Crystal	Symmetry	Method	Cell volume per atom [A^3/atom]
cubic La2MnTiS6	No. 225	MACE-MPA-0 (machine-learned potential)	21